Crystal  Symmetry  Case  Functional  Result
tetragonal Ni2Pt5CoFe2  No. 99  under biaxial strain of +1% in the (100) plane  EAM (force field)  strain-induced change in total energy 2.198 meV per atom; mean in-plane stress σ_∥ (positive = tensile) 2.762 GPa
rhombohedral SnGeTe2  No. 166  under biaxial strain of +1.6% in the (0001) plane, other dimensions fixed  PET-OMat-S (machine-learned potential)  strain-induced change in total energy 4.437 meV per atom; mean in-plane stress σ_∥ (positive = tensile) 1.420 GPa
trigonal GaInAsSb  No. 156  +3% shear deformation between [0001] and [1-100]  LDA  strain-induced change in total energy 1.867 meV per atom; shear stress 0.721 GPa
orthorhombic Ga2PAs  No. 31  uniaxially strained by +0.8% along [010]  GFN1-xTB (tight binding)  strain-induced change in total energy 0.385 meV per atom; applied uniaxial stress (σ > 0 for tension) 0.687 GPa
cubic Zn3CdSe4  No. 215  under biaxial strain of -0.8% in the (001) plane  MACE-MPA-0 (machine-learned potential)  strain-induced change in total energy 0.548 meV per atom; mean in-plane stress σ_∥ (positive = tensile) -0.442 GPa
β-trigermanium tetranitride  No. 176  under biaxial strain of -1.2% in the (0001) plane  PET-OMat-S (machine-learned potential)  strain-induced change in total energy 4.524 meV per atom; mean in-plane stress σ_∥ (positive = tensile) -4.821 GPa
monoclinic Sn2Cu3Ag3  No. 6  under biaxial strain of -1% in the (001) plane  PET-OMAD-S (machine-learned potential)  strain-induced change in total energy 0.909 meV per atom; mean in-plane stress σ_∥ (positive = tensile) -0.883 GPa
trigonal SnSi5  No. 156  under biaxial strain of -1.2% in the (0001) plane  LDA  strain-induced change in total energy 3.870 meV per atom; mean in-plane stress σ_∥ (positive = tensile) -2.421 GPa
monoclinic TaZr2HfSe8  No. 12  +2.4% shear deformation between [001] and [010]  PBE+D3(BJ)  strain-induced change in total energy 1.959 meV per atom; shear stress 1.119 GPa
HfGeSi4N8  I-4  -4.5% biaxial strain in the (001) plane, other dimensions held  PBE  strain-induced change in total energy 74.19 meV per atom; mean in-plane stress σ_∥ (positive = tensile) -25.57 GPa
monoclinic Al2GaInO6  No. 8  ε = -3% along [100], all other strain components zero  PBE  strain-induced change in total energy 5.395 meV per atom; applied uniaxial stress (σ > 0 for tension) -4.772 GPa
trigonal palladium thiophosphate  No. 164  under biaxial strain of -1.5% in the (0001) plane  PET-OMat-S+D3(BJ) (machine-learned potential)  strain-induced change in total energy 0.977 meV per atom; mean in-plane stress σ_∥ (positive = tensile) -0.508 GPa
hexagonal boron nitride  -  uniaxially strained by -1% along [11-20]  LDA  strain-induced change in total energy 2.353 meV per atom; applied uniaxial stress (σ > 0 for tension) -8.748 GPa
MoW2S3Se3  -  2D sheet, uniaxial strain of +1.2% in the sheet plane, transverse to the shortest primitive vector  PET-MAD-S 1.6 (machine-learned potential)  strain-induced change in total energy 1.645 meV per atom; uniaxial membrane stress (negative in compression) 1.418 N/m
tungsten(IV) sulfide  -  2D sheet, uniaxial strain of +3.2% in the sheet plane, transverse to the shortest primitive vector  PET-OMat-S (machine-learned potential)  strain-induced change in total energy 11.40 meV per atom; uniaxial membrane stress (negative in compression) 3.881 N/m
rhombohedral zinc tin trioxide  No. 161  under biaxial strain of +3% in the (0001) plane  PET-OMAD-S (machine-learned potential)  strain-induced change in total energy 19.77 meV per atom; mean in-plane stress σ_∥ (positive = tensile) 9.368 GPa